Simulation summary

SrHfNiAs2 [I-4m2]
functional: LDA
remark: doubtful: it includes the strain energy of another functional's geometry
energy of formation: -0.88 eV/atom

W2SnSe5Te [No. 8]
functional: rVV10
energy of formation: -0.19 eV/atom

MnFeZn4 [No. 123]
functional: PET-OMat-S (machine-learned potential)
energy of formation: 0.00 eV/atom

SrAg2Se2 [No. 166]
functional: r2SCAN
energy of formation: -0.96 eV/atom

AgHg2InTeSe3 [No. 8]
functional: LAK
remark: doubtful: it includes the strain energy of another functional's geometry
energy of formation: -0.29 eV/atom

Li2CaSiSe4 [No. 82]
functional: OFR2
energy of formation: -1.12 eV/atom

ordered Cs0.5Rb0.5KAuSb [No. 6]
functional: r2SCAN
energy of formation: -0.61 eV/atom

ordered SnSe0.5Te0.5 [No. 59]
functional: PET-OMat-S (machine-learned potential)
energy of formation: -0.36 eV/atom